GGA-PBEsol gives Cs2LiAuF6 [I4/mmm] (shear strain of +6.75% between the [110] and [001] directions) a strain energy Es of 3.731 meV/atom and a stress in shear of 1.029 GPa.